Task: estimate the HSE06 result for a neutral zinc vacancy in tetragonal HfRh2Zn (P4/mmm) (32-atom supercell).
Answer: average DOS within approximately ±0.4 eV of the Fermi level 0.159 states/eV per atom

Task: estimate the SOGGA result for Al substituting for In in WIr2In (P4/mmm) (1 in 8).
Answer: average DOS within approximately ±0.4 eV of the Fermi level 0.459 states/eV per atom

Task: estimate the r²SCAN result for triclinic BaI4(100) surface (P-1) (film thickness 11.5 Å).
Answer: surface formation energy 0.15 J m⁻²

Q: What does PBEsol give for Hf2Ni2AlSb (I-42d)?
A: The frequency of the lowest Γ-point optical mode (negative values denote imaginary frequencies) is 90.67 cm^-1.

Task: estimate the r²SCAN result for rhombohedral CaGeO3 (R-3).
Answer: calculated lowest direct bandgap 4.994 eV

Task: estimate the r2SCAN+D4 result for neutral interstitial chlorine in haydeeite (MgH6Cu3O6Cl2) (36-atom supercell).
Answer: total magnetization of the cell 5 μ_B and maximum atom-resolved spin moment 0.568 μ_B

Q: What does PBEsol give for hexagonal DyAgPb(11-20) surface (P63mc) (film thickness 4.8 Å)?
A: The work function Φ is 4.04 eV.

Q: What does PBEsol give for bismuth incorporated on the antimony sublattice in monoclinic Au7AgIn2Sb2 (C2/m) (on 1 of 4 sublattice sites)?
A: The energy of substitution is 0.15 eV.

Task: estimate the TM result for platinum incorporated on the nickel sublattice (site 1 of 3) in parkerite-type Ni3Bi2Se2 (on 1 of 12 sublattice sites) (remark: doubtful: it includes the strain energy of another functional's geometry).
Answer: energy of substitution 0.01 eV

Task: estimate the WC result for a neutral antimony vacancy in trigonal Ca2Au2AsSb (P3m1) (24-atom supercell).
Answer: average DOS within approximately ±0.4 eV of the Fermi level 0.148 states/eV per atom

Task: estimate the PBEsol result for Sn substituting for Al (site 1 of 2) in GaAl3As4 (I-42m) (1 in 15) (remark: doubtful).
Answer: energy of substitution 1.55 eV

Task: estimate the PBEsol+D3 result for a neutral tellurium vacancy (site 1 of 5) in rhombohedral Ga7Te10 (R32) (34-site supercell, μ_Ga at the Ga-rich limit) (remark: doubtful: it includes the strain energy of another functional's geometry).
Answer: energy of formation 2.36 eV

Q: What does optB88-vdW give for a neutral Mn-on-V antisite (14-fold site) in V3WMn4 (Pmmm) (32-atom cell, from the pure elements) (remark: doubtful: it includes the strain energy of another functional's geometry)?
A: The energy of formation is 0.70 eV.

Task: estimate the r²SCAN result for cubic NaRaIrH6 (F-43m).
Answer: atomic volume 14.1 Å³ per atom

Q: What does r²SCAN give for a neutral cesium vacancy in orthorhombic Cs2ZrO3 (Cmcm) (36-atom supercell)?
A: The total magnetization of the cell is 1 μ_B and the maximum atom-resolved spin moment is 0.053 μ_B.

Q: What does HSE12+SOC give for trigonal Nb3VN4(11-20) surface (P3m1) (film thickness 6.2 Å)?
A: The VBM depth below vacuum is 4.23 eV.

Task: estimate the HSE06 result for tetragonal Ca2CuFeO3S(100) surface (P4/nmm) (film thickness 9.4 Å) (remark: doubtful: it includes the strain energy of another functional's geometry).
Answer: surface formation energy 0.83 J m⁻²

Task: estimate the LDA result for tetragonal Ti5Mo3 (P4/mmm).
Answer: calculated bandgap energy 0.00 eV
Measurements on Ti0.625Mo0.375 (alloy, bcc, Im-3m) find a band gap of 0 eV (a metal, no gap).

Task: estimate the PBEsol result for a (11-20) film of Y2PtAs2 (about 8 Å thick (on the ordered crystal's own axes), with Ni for the outermost Pt).
Answer: VBM depth below vacuum 3.43 eV

Q: What does TASK give for tetragonal YScN2(001) surface (I41/amd) (film thickness 11.6 Å)?
A: The calculated lowest direct bandgap is 0.956 eV.

Q: What does HSE06 give for potassium incorporated on the barium sublattice in rhombohedral NaBa3RuO6 (R-3c) (on 1 of 12 sublattice sites) (remark: not the ground state; doubtful: the k-mesh, or the interpolation on it, may be too coarse)?
A: The calculated energy gap between occupied and unoccupied states is 0.072 eV.

Q: What does HSE06 give for the (001) surface of NbPt2Pd6 (C2/m) (17.7 Å film)?
A: The average DOS within approximately ±0.2 eV of the Fermi level is 0.508 states/eV per atom.

Q: What does PBEsol give for GdY3Cu2O8 (Amm2)?
A: The atomic volume is 12.2 Å³ per atom.

Task: estimate the optB88-vdW result for Ti4Rh3 (R-3).
Answer: average DOS within approximately ±0.4 eV of the Fermi level 1.107 states/eV per atom